Crystal  Space group  Case  Functional  Remark  Result
YBiSe  P4/nmm, No. 129  -  r2SCAN  -  a-axis lattice constant 4.264 Å; lattice parameter c 8.936 Å; theoretical density 7.702 g/cc; average nearest-neighbor distance 2.920 Å; shortest interatomic distance 2.872 Å
La<sub>5</sub>FeAg<sub>2</sub>  -  thin film exposing the (010) face, about 12 Å thick (on the ordered crystal's own axes)  PBEsol  -  a-axis lattice constant 4.090 Å; cell parameter along the b axis 9.054 Å; average nearest-neighbor distance 2.785 Å; thickness excluding van der Waals radii 10.64 Å
TiSn<sub>2</sub>PtS<sub>8</sub>  P-3m1, No. 164  I atom occupying a S lattice site (site 2 of 4), 1 in 24  r2SCAN+D3(BJ)  -  a-axis lattice constant 3.582 Å; lattice parameter c 23.31 Å; ⟨d<sub>NN</sub>⟩ (dopant site, 3-fold coordination) 2.758 Å; per-atom volume change ΔV/V<sub>0</sub> 2.756 %
IrSnSe  P2<sub>1</sub>/c, No. 14  P atom occupying a Sn lattice site, 1 in 12  r2SCAN  -  a-axis lattice constant 6.409 Å; cell parameter along the b axis 6.342 Å; lattice parameter c 6.444 Å; ⟨d<sub>NN</sub>⟩ (dopant site, 4-fold coordination) 2.481 Å; per-atom volume change ΔV/V<sub>0</sub> -1.129 %
AgBiSTe  P4/nmm, No. 129  Pb atom occupying a Bi lattice site, 1 in 8  r2SCAN  -  a-axis lattice constant 4.643 Å; lattice parameter c 9.727 Å; ⟨d<sub>NN</sub>⟩ (dopant site, 4-fold coordination) 2.907 Å; per-atom volume change ΔV/V<sub>0</sub> 1.386 %
WAl<sub>4</sub>  Cm, No. 8  In atom occupying an Al lattice site (site 2 of 7), 1 in 24  r2SCAN  -  a-axis lattice constant 5.252 Å; cell parameter along the b axis 17.78 Å; lattice parameter c 5.251 Å; ⟨d<sub>NN</sub>⟩ (dopant site, 13-fold coordination) 2.947 Å; per-atom volume change ΔV/V<sub>0</sub> 1.563 %
TaVAl6  P4/mmm  Ge substituting for Al (next to 8 Al and 4 V), 16.7% Ge  r2SCAN  -  a-axis lattice constant 3.788 Å; lattice parameter c 8.396 Å; ⟨d<sub>NN</sub>⟩ (dopant site, 12-fold coordination) 2.763 Å; per-atom volume change ΔV/V<sub>0</sub> 0.115 %
ordered In<sub>0.375</sub>Ga<sub>0.625</sub>Sb  Pmm2, No. 25  -  r2SCAN  -  a-axis lattice constant 4.448 Å; cell parameter along the b axis 8.902 Å; lattice parameter c 12.60 Å
ordered Cd<sub>0.25</sub>Hg<sub>0.75</sub>Se  Pmn2<sub>1</sub>, No. 31  -  r2SCAN  -  a-axis lattice constant 8.717 Å; cell parameter along the b axis 7.556 Å; lattice parameter c 7.148 Å
Y<sub>3</sub>Pt<sub>8</sub>Cu  P1, No. 1  -  PBEsol  -  a-axis lattice constant 5.318 Å; cell parameter along the b axis 5.318 Å; lattice parameter c 9.218 Å
K2ScTlCl6  R3  Ba substituting for K (site 1 of 2), 1 in 8  r2SCAN  -  a-axis lattice constant 7.543 Å; lattice parameter c 19.42 Å; ⟨d<sub>NN</sub>⟩ (dopant site, 6-fold coordination) 3.094 Å; per-atom volume change ΔV/V<sub>0</sub> 0.859 %
Mn<sub>2</sub>Pd<sub>3</sub>  I4/mmm, No. 139  Pt atom occupying a Pd lattice site (next to 5 Mn and 9 Pd), 6.67% Pt  r2SCAN  not the ground state; doubtful: the cells may differ in a second way, such as a distortion that only some of them made, so their differences needn't come from the stated change  a-axis lattice constant 3.004 Å; lattice parameter c 16.65 Å; ⟨d<sub>NN</sub>⟩ (dopant site, 14-fold coordination) 2.895 Å; per-atom volume change ΔV/V<sub>0</sub> -0.091 %
Ca<sub>2</sub>Rh<sub>3</sub>Zn  R-3m, No. 166  -  r2SCAN  -  a-axis lattice constant 5.432 Å; lattice parameter c 12.42 Å
Fe3O4  I41/amd  Li substituting for Fe (4-fold site), 1 in 12  r2SCAN  -  a-axis lattice constant 5.966 Å; lattice parameter c 8.446 Å; ⟨d<sub>NN</sub>⟩ (dopant site, 4-fold coordination) 1.993 Å; per-atom volume change ΔV/V<sub>0</sub> -0.355 %
MnPtPdNi<sub>5</sub>  P4/mmm, No. 123  -  r2SCAN  -  a-axis lattice constant 3.713 Å; lattice parameter c 7.088 Å; theoretical density 11.04 g/cc; average nearest-neighbor distance 2.537 Å; average nearest-neighbor distance around Mn (CN = 12) 2.547 Å
CoPt<sub>2</sub>  I4/mmm, No. 139  -  r2SCAN  -  a-axis lattice constant 2.709 Å; lattice parameter c 11.46 Å; theoretical density 17.73 g/cc; average nearest-neighbor distance 2.632 Å; shortest interatomic distance 2.632 Å
ZnGaAsS  R3m, No. 160  In atom occupying a Ga lattice site, 1 in 13  r2SCAN  -  a-axis lattice constant 3.936 Å; lattice parameter c 19.21 Å; ⟨d<sub>NN</sub>⟩ (dopant site, 4-fold coordination) 2.546 Å; per-atom volume change ΔV/V<sub>0</sub> 1.009 %
cubic HfV<sub>2</sub>O<sub>7</sub>  Pa-3, No. 205  Pb atom occupying a vanadium lattice site, 1 in 8  PBEsol  -  a-axis lattice constant 8.942 Å; ⟨d<sub>NN</sub>⟩ (dopant site, 4-fold coordination) 2.015 Å; per-atom volume change ΔV/V<sub>0</sub> 2.143 %
Sn<sub>2</sub>Ge<sub>3</sub>SSe<sub>4</sub>  Cm, No. 8  Sb atom occupying a Sn lattice site (next to 6 Se), 1 in 6  PBEsol  -  a-axis lattice constant 6.871 Å; cell parameter along the b axis 3.939 Å; lattice parameter c 17.05 Å; ⟨d<sub>NN</sub>⟩ (dopant site, 6-fold coordination) 2.931 Å; per-atom volume change ΔV/V<sub>0</sub> -0.705 %
PbO  P4/nmm, No. 129  Ta atom occupying a Pb lattice site, 12.5% Ta  rVV10  -  a-axis lattice constant 4.091 Å; lattice parameter c 4.849 Å; ⟨d<sub>NN</sub>⟩ (dopant site, 4-fold coordination) 1.963 Å; per-atom volume change ΔV/V<sub>0</sub> -2.383 %
Mg<sub>2</sub>LaZn<sub>2</sub>Sn<sub>2</sub>  R-3m, No. 166  -  r2SCAN  -  a-axis lattice constant 4.707 Å; lattice parameter c 25.03 Å; theoretical density 5.764 g/cc; average nearest-neighbor distance 2.849 Å; shortest interatomic distance 2.653 Å
Sb2AsS2  C2/m  -  r2SCAN+rVV10  -  a-axis lattice constant 10.89 Å; cell parameter along the b axis 3.950 Å; lattice parameter c 12.55 Å
Ca<sub>3</sub>Al<sub>2</sub>O<sub>6</sub>  I4/mmm, No. 139  Se atom occupying an O lattice site (next to 1 Al), 1 in 30  r2SCAN  -  a-axis lattice constant 3.672 Å; lattice parameter c 19.30 Å; mean distance between the dopant and the closest atom 2.297 Å; per-atom volume change ΔV/V<sub>0</sub> 3.159 %
Sc<sub>2</sub>HfP<sub>2</sub>  P4/mbm, No. 127  Te atom occupying a P lattice site, 1 in 16  r2SCAN  -  a-axis lattice constant 7.055 Å; lattice parameter c 3.645 Å; ⟨d<sub>NN</sub>⟩ (dopant site, 9-fold coordination) 2.873 Å; per-atom volume change ΔV/V<sub>0</sub> 1.758 %